Computed values

Within rev-vdW-DF2, Hf_W–H_ad complex in free-standing monolayer 2H-WSe₂ (remark: depends on the cell's size; the same atoms are lower as another defect; such values missed their lab check) is found to have a donor level (+/0) above Ev of -0.24 eV, a donor level (+/0) below Ec of 1.84 eV and a Fermi-level position of the +1/0 charge-state transition, with the vacuum level as zero of -5.55 eV.
Within DD-RSH-CAM, Al on C's site in 3C-SiC in F-43m (remark: a charge may not be stable; this method missed its lab check) is found to have a triple donor level (3+/2+) above Ev of 0.88 eV, a triple donor level (3+/2+) below Ec of 1.56 eV, a double donor level (2+/+) above Ev of 1.07 eV and a double donor level (2+/+) below Ec of 1.38 eV.
The V_{Si}–Sb_{Si} center in silicon (Si) (spin state with total moment 0 μB for defect charge +1 and 1 μB for defect charge 0) was studied in HISS (remark: the spin is unsure; this method missed its lab check), where its donor level (+/0) above Ev equals 0.31 eV and its donor level (+/0) below Ec equals 1.11 eV.
Mo on Ti's site in rutile TiO2 in P42/mnm was studied in r2SCAN with HSE06 band edges (remark: less sure for a partly filled d or f shell; the host's gap is unsure), where its double donor level (2+/+) above Ev equals 2.25 eV and its double donor level (2+/+) below Ec equals 1.12 eV.
Within r2SCAN+rVV10 with HSE06 band edges, a Zr_{Mo} center in 2H-molybdenum disulphide in P6₃/mmc, hexagonal (remark: less sure for a partly filled d or f shell) is found to have an acceptor level (0/-) above Ev of 0.37 eV, an acceptor level (0/-) below Ec of 1.10 eV, a double acceptor level (-/2-) above Ev of 0.79 eV and a double acceptor level (-/2-) below Ec of 0.69 eV.
Within r2SCAN+rVV10 + spin-orbit coupling, Ta on Mo's site beside an adatom of H in free-standing monolayer 2H-MoTe2 (remark: the same atoms are lower as another defect; such values missed their lab check) is found to have an acceptor level (0/-) above Ev of 1.29 eV, an acceptor level (0/-) below Ec of -0.25 eV and a Fermi-level position of the 0/-1 charge-state transition, with the vacuum level as zero of -3.66 eV.
Within DFT-r2SCAN, interstitial Mo in amorphous HfSiO₄ (cell average, taking the minimum-energy configuration from each cell) (remark: not checked against measurements; a learned potential made the glass) is found to have a transition level (4+/3+) above Ev of 0.91 eV, a triple donor level (3+/2+) above Ev of 2.12 eV and a double donor level (2+/+) above Ev of 3.06 eV.
A Be_{Al} center in aluminum nitride (AlN) was studied in DFT-HSE06 (remark: the host's gap may be too narrow; not checked against measurements), where its acceptor level (0/-) above Ev equals 1.00 eV and its acceptor level (0/-) below Ec equals 4.59 eV.
Within DFT-HSE06, interstitial Si in HfO2 in Pca21 (remark: a lower state may be missing; the host's gap may be too narrow; the guest may have taken a host atom's site; this method missed its lab check) is found to have a transition level (2-/4-) above Ev of 5.17 eV and a transition level (2-/4-) below Ec of 0.90 eV.
Within DD-RSH-CAM, a Clᵢ center in β-molybdenum disilicide in P6₂22, hexagonal (remark: an unsure finite-size correction; a lower state may be missing; this method missed its lab check) is found to have a transition level (+/-) above Ev of 0.23 eV and a transition level (+/-) below Ec of 0.13 eV.
Within DFT-r2SCAN, interstitial V in amorphous SiO₂ (cell average, taking the minimum-energy configuration from each cell) (remark: not checked against measurements; a learned potential made the glass) is found to have a triple donor level (3+/2+) above Ev of 0.01 eV, a double donor level (2+/+) above Ev of 3.12 eV and a donor level (+/0) above Ev of 3.89 eV.
An Au_{Hf} center in orthorhombic ordered Hf₀.₅Zr₀.₅O₂ in Cmmm, orthorhombic was studied in G0W0@r2SCAN + r2SCAN relaxation energies (remark: spin-orbit coupling matters here, and is left out; less sure for a partly filled d or f shell; the host's gap may be too narrow; not converged with the cell's size; not checked against measurements), where its double acceptor level (-/2-) above Ev equals 2.79 eV and its triple acceptor level (2-/3-) above Ev equals 3.29 eV.
A Si_{Zn} center in zinc telluride (ZnTe) was studied in G0W0@r2SCAN + r2SCAN+rVV10 relaxation energies (remark: spin-orbit coupling matters here, and is left out; a charge may not be stable; not converged with the cell's size; not checked against measurements), where its double donor level (2+/+) above Ev equals 1.07 eV.
A Pt_{C} center in cubic diamond (carbon) was studied in DFT-HSE06 (remark: not converged with the cell's size; spin-orbit coupling matters here, and is left out; less sure for a partly filled d or f shell; a charge may not be stable; the host's gap may be too narrow), where its double acceptor level (-/2-) above Ev equals 5.28 eV and its double acceptor level (-/2-) below Ec equals 0.02 eV.
Within DFT-HSE06, a Ta_{B} center in zinc-blende boron arsenide (remark: spin-orbit coupling matters here, and is left out; less sure for a partly filled d or f shell) is found to have a donor level (+/0) above Ev of 0.75 eV, a donor level (+/0) below Ec of 1.08 eV, an acceptor level (0/-) above Ev of 1.26 eV and an acceptor level (0/-) below Ec of 0.57 eV.
A Fe_{Mg} center in magnesium aluminate spinel in Fd3̄m, cubic was studied in r2SCAN with HSE06 band edges (remark: less sure for a partly filled d or f shell; the carriers may be the host's own; a charge may not be stable; the host's gap may be too narrow; this method missed its lab check), where its double donor level (2+/+) above Ev equals 0.41 eV and its double donor level (2+/+) below Ec equals 6.77 eV.
Within dielectric-dependent range-separated hybrid r2SCAN, Sc adsorbed on free-standing single-layer h-BN (remark: the electrons may not be bound; such values missed their lab check) is found to have an acceptor level (0/-) above Ev of 6.69 eV and a Fermi-level position of the 0/-1 charge-state transition, with the vacuum level as zero of -1.16 eV.
A Coᵢ center in orthorhombic tantalum(V) nitride (Ta₃N₅) in Cmcm, orthorhombic was studied in r2SCAN with HSE06 band edges (remark: a lower state may be missing; less sure for a partly filled d or f shell; a charge may not be stable), where its transition level (4+/3+) above Ev equals 0.18 eV, its transition level (4+/3+) below Ec equals 2.09 eV, its triple donor level (3+/2+) above Ev equals 0.42 eV and its triple donor level (3+/2+) below Ec equals 1.85 eV.
Within rev-vdW-DF2, a vacancy of Hf in free-standing monolayer 1T-HfS2 (remark: such values missed their lab check) is found to have a transition level (0/2-) above Ev of 1.00 eV, a transition level (0/2-) below Ec of 0.22 eV and a Fermi-level position of the 0/-2 charge-state transition, with the vacuum level as zero of -5.52 eV.
A Si_{Hf} center in zircon-type hafnium silicate (energetically preferred configuration in each charge state) was studied in DFT-HSE06 (remark: not checked against measurements), where its acceptor level (0/-) above Ev equals 5.17 eV, its pressure coefficient of ε(0/-1) − EV equals 71 meV/GPa and its pressure coefficient of EC − ε(0/-1) equals -46 meV/GPa.
A vanadium dopant on an indium site in c-indium(III) oxide (energetically preferred configuration in each charge state) was studied in DD-r2SCAN (remark: not checked against measurements), where its double donor level (2+/+) above Ev equals 1.74 eV, its pressure coefficient of ε(+2/+1) − EV equals -16 meV/GPa and its pressure coefficient of EC − ε(+2/+1) equals 51 meV/GPa.
Within DFT-HSE06, interstitial O in hexagonal La2O3 in P-3m1 (in its lowest form at each charge) (remark: not checked against measurements) is found to have a transition level (0/2-) above Ev of 2.30 eV, a pressure coefficient of ε(0/-2) − EV of -12 meV/GPa and a pressure coefficient of EC − ε(0/-2) of 17 meV/GPa.
Within PBEsol on r2SCAN geometries, an extra Li atom in amorphous SiOCN with 11% H (mean over cells' lowest sites) (remark: not checked against measurements; the glass is a bond-switching model; charge or spin leaves the guest in some cells) is found to have a donor level (+/0) above Ev of 3.42 eV.
A Mo_{Zr} center in baddeleyite (zirconium dioxide) (spin state with total moment 0 μB for defect charge +2 and 1 μB for defect charge +1) was studied in HISS (remark: this method missed its lab check), where its double donor level (2+/+) above Ev equals 2.30 eV and its double donor level (2+/+) below Ec equals 3.83 eV.